First-principles data

| Formula | Symmetry | Functional | Remark | E<sub>form</sub> [eV per atom] |
|---|---|---|---|---|
| tetragonal BaMgO<sub>2</sub> | P4/nmm, tetragonal | PBEsol | - | -2.70 |
| InGaAs2 | Cm | optB88-vdW | doubtful: it includes the strain energy of another functional's geometry | -0.25 |